Calculated properties

[ωB97X-D3(BJ)] the reactant complex of the gas-phase ligand exchange MoO(CH3)Cl3 + Al(CH3)3 → MoO(CH3)2Cl2 + Al(CH3)2Cl, singlet: entropy relative to the separated reactants at 298 K and 1 bar = -168.0 J/(mol K), Σq_Hirshfeld (atoms of reactant 1) = 0.25 e
[ωB97X-D3(BJ)] the reactant complex of the gas-phase abstraction Ga(C2H5)3 + NH2 → Ga(C2H4)(C2H5)2 + NH3, doublet: entropy relative to the separated reactants at 298 K and 1 bar = -125.9 J/(mol K), internuclear distance R(Ga–N) of the additional bond between the two reactant fragments = 1.84 Å, Mayer bond order of the additional Ga–N bond between the two reactants = 1.13, Σq_Hirshfeld (atoms of reactant 1) = 0.22 e, α minus β electron population on the first reactant's atoms = 0.95
[ωB97X-D3(BJ)] reactant complex of the gas-phase ligand exchange Ni(Me-amd)2 + BH3 → NiH(Me-amd) + BH2N(C(CH3)(NCH3))(CH3), singlet; Me-amd: N,N'-dimethylacetamidinate (remark: spin-contaminated): entropy relative to the separated reactants at 298 K and 1 bar = -160.7 J/(mol K), Σq_Hirshfeld (atoms of reactant 1) = 0.43 e
[ωB97X-D3(BJ)] reactant complex (RC) of the protolysis WBr2F3(g) + HF(g) → WBrF4(g) + HBr(g), doublet spin state: entropy relative to the separated reactants at 298 K and 1 bar = -136.0 J/(mol K), Σq_Hirshfeld (atoms of reactant 1) = -0.15 e, α minus β electron population on the first reactant's atoms = 0.99
[ωB97X-D3(BJ)] the product complex of the gas-phase ligand exchange MoF5 + AlI3 → MoF4I + AlFI2, doublet: entropy relative to the separated reactants at 298 K and 1 bar = -176.9 J/(mol K), internuclear distance R(Mo–I) of the additional bond between the two reactant fragments = 2.84 Å, Mayer bond order of the additional Mo–I bond between the two reactants = 0.71, internuclear distance R(F–Al) of the additional bond between the two reactant fragments = 1.77 Å, Mayer bond order of the additional F–Al bond between the two reactants = 0.65, Σq_Hirshfeld (atoms of reactant 1) = -0.25 e
[ωB97X-D3(BJ)] product complex of the vapor-phase ligand redistribution W(CH3)6 + BH3 → WH(CH3)5 + BH2CH3, S = 0: entropy relative to the separated reactants at 298 K and 1 bar = -162.4 J/(mol K), internuclear distance R(W–B) of the additional bond between the two reactant fragments = 2.50 Å, Mayer bond order of the additional W–B bond between the two reactants = 0.50, internuclear distance R(W–H) of the additional bond between the two reactant fragments = 1.89 Å, Mayer bond order of the additional W–H bond between the two reactants = 0.43, Σq_Hirshfeld (atoms of reactant 1) = 0.10 e
[ωB97X-D3(BJ)] prereaction complex for the ligand exchange VOCl3(g) + AlH(CH3)2(g) → VH(O)Cl2(g) + Al(CH3)2Cl(g), S = 0: entropy relative to the separated reactants at 298 K and 1 bar = -175.0 J/(mol K), internuclear distance R(V–Al) of the additional bond between the two reactant fragments = 2.70 Å, Mayer bond order of the additional V–Al bond between the two reactants = 0.26, internuclear distance R(O–Al) of the additional bond between the two reactant fragments = 1.91 Å, Mayer bond order of the additional O–Al bond between the two reactants = 0.56, Σq_Hirshfeld (atoms of reactant 1) = -0.16 e
[ωB97X-D3(BJ)] product complex of the vapor-phase ligand redistribution MoO2I2 + TiCl4 → MoO2ClI + TiCl3I, S = 0: entropy relative to the separated reactants at 298 K and 1 bar = -173.7 J/(mol K), internuclear distance R(O–Ti) of the additional bond between the two reactant fragments = 1.87 Å, Mayer bond order of the additional O–Ti bond between the two reactants = 0.76, Σq_Hirshfeld (atoms of reactant 1) = 0.09 e